Zr3NbO in Pm-3m, (310) surface by DFT (r2SCAN) -> work function Φ 3.26 eV
As2SSc6(2 0 3) in C2/m, No. 12 by DFT (r2SCAN) -> work function Φ 3.39 eV
Fe8Ni(3 1 -1) in C2/m, No. 12 by DFT (r2SCAN) -> work function Φ 4.03 eV
AcAu2Cd4(1 0 0) in I4/mmm, No. 139 by DFT (r2SCAN) -> work function Φ 3.09 eV
Pd3SrZn2(21-30) in P6/mmm, No. 191 by DFT (r2SCAN) -> work function Φ 3.40 eV
β-diniobium nitride(20-21) by DFT (r2SCAN) -> work function Φ 3.39 eV
BaIrZn3 in Imma, (100) surface by r²SCAN+rVV10 -> work function Φ 3.40 eV
Ca2Zn5Si in Cmcm, (132) surface by DFT (r2SCAN) -> work function Φ 3.70 eV
Pb2Pt(3 1 0) in I4/mcm, No. 140 by DFT (r2SCAN) -> work function Φ 3.96 eV
Cu2LaMg(11-20) in P63/mmc, No. 194 by DFT (r2SCAN) -> work function Φ 3.29 eV
SnIrSe in P21, (100) surface by DFT (r2SCAN) -> work function Φ 4.81 eV
Ge2TaTi2(2 1 1) in P4/mbm, No. 127 by DFT (r2SCAN) -> work function Φ 4.23 eV